DFT results

crystal, symmetry, system, method, remark, specific surface energy [J/m2]
(116) chalcopyrite ZnGeP2 surface, -, -, r2SCAN, -, 0.97
pyrochlore La2Hf2O7, Fd-3m, (110) surface, r2SCAN, -, 1.42
Cd7ZnTe8, F-43m, (331) surface, r2SCAN+rVV10, -, 0.47
cesium manganese gallium fluoride (CsMnGaF7), C2, (010) facet, r2SCAN, -, 0.41
(01-15) TiAlYSrO6 surface, R3, -, r2SCAN, -, 1.30
Ca2Cu3Zn8Al6, R-3m, (11-20) surface, PBEsol, -, 1.15
tantalum molybdenum oxide (TaMo3O8), P1, (100) facet, r2SCAN, -, 1.41
(101) Al2CS surface, I-42d, -, r2SCAN, may be polar, 1.83
GdBiFe2O6, Pmn21, (110) surface, r2SCAN, -, 0.91
tungsten nitride (W7N), C2/m, (001) facet, r2SCAN, -, 2.05
(0001) B35 SnCo surface, -, -, r2SCAN, -, 1.05
(010) AuAgTl2Ge2Te6 surface, C2/c, -, r2SCAN, -, 0.17